Calculated properties

According to PBEsol, L12 Pd3Au [Pm-3m] has an average DOS within approximately ±0.2 eV of the Fermi level of 1.255 states/eV per atom and a ⟨v_F⟩ of 2.962 10⁵ m/s. According to PBEsol, IrPtSi2 [Pmn2_1] (-0.5% [100] uniaxial strain) has an average DOS within approximately ±0.2 eV of the Fermi level of 0.134 states/eV per atom. According to PBE, CoZnO2 [R-3m] (C2/m before relaxation) (remark: doubtful) has an average DOS within approximately ±0.2 eV of the Fermi level of 0.728 states/eV per atom. At the PBEsol level, MnFeNi6 [P4/mmm] shows an average DOS within approximately ±0.2 eV of the Fermi level of 0.781 states/eV per atom, an electron spin polarization in an energy window around E_F of -30.53 % and a maximum atom-resolved spin moment of 3.232 μB. According to PBE, LuNi5 [P6/mmm] (+3.38% shear, axes [0001] and [11-20]) has an average DOS within approximately ±0.2 eV of the Fermi level of 1.023 states/eV per atom, an electron spin polarization in an energy window around E_F of -32.87 %, a maximum atom-resolved spin moment of 0.371 μB, an E_strained − E_unstrained of 3.384 meV/atom and a τ_shear of 2.392 GPa. According to rev-vdW-DF2, FeSe [P4/nmm] (remark: doubtful) has an average DOS within approximately ±0.2 eV of the Fermi level of 0.754 states/eV per atom and a ⟨v_F⟩ of 2.443 10⁵ m/s. According to LDA, corundum V2O3 (+1.5% shear, axes [0001] and [1-100]) (remark: doubtful) has an average DOS within approximately ±0.2 eV of the Fermi level of 0.414 states/eV per atom and an electron spin polarization in an energy window around E_F of 6.70 %. According to PBE, PtCuAl [Imma] has an average DOS within approximately ±0.2 eV of the Fermi level of 0.359 states/eV per atom. According to vdW-DF-C09, Ti3HfCN3 [Amm2] ((100) in-plane biaxial strain of +0.75%) has an average DOS within approximately ±0.2 eV of the Fermi level of 0.361 states/eV per atom, an E_strained − E_unstrained of 2.052 meV/atom and a mean biaxial stress (tension positive) of 4.203 GPa. According to LDA, D022 TaAl3 [I4/mmm] (-2% [110] uniaxial strain) has an average DOS within approximately ±0.2 eV of the Fermi level of 0.143 states/eV per atom, an E_strained − E_unstrained of 6.489 meV/atom and a tension-positive uniaxial stress of -7.146 GPa. According to PBE, rock-salt TaC [Fm-3m] has an average DOS within approximately ±0.2 eV of the Fermi level of 0.316 states/eV per atom and a ⟨v_F⟩ of 9.647 10⁵ m/s. According to PBEsol, CoAgCu [Imm2] (at 9 GPa) has an average DOS within approximately ±0.2 eV of the Fermi level of 1.320 states/eV per atom, a ⟨v_F⟩ of 2.333 10⁵ m/s, an electron spin polarization in an energy window around E_F of -75.68 % and a maximum atom-resolved spin moment of 1.508 μB. According to PBEsol, RuRh3Co2 [C2/m] (+2.4% biaxial strain in the (001) plane) has an average DOS within approximately ±0.2 eV of the Fermi level of 1.478 states/eV per atom, an electron spin polarization in an energy window around E_F of -3.92 %, a maximum atom-resolved spin moment of 1.357 μB and a mean biaxial stress (tension positive) of 12.49 GPa. At the r2SCAN level, rock-salt ZrS [Fm-3m] shows an average DOS within approximately ±0.2 eV of the Fermi level of 0.624 states/eV per atom and a ⟨v_F⟩ of 8.350 10⁵ m/s. At the PBEsol level, MgCo2O3 [P3m1] (at 16 GPa) (remark: doubtful) shows an average DOS within approximately ±0.2 eV of the Fermi level of 0.620 states/eV per atom and an electron spin polarization in an energy window around E_F of -23.99 %. According to PBEsol, AuCuCd4Sn4 [C2] has an average DOS within approximately ±0.2 eV of the Fermi level of 0.434 states/eV per atom.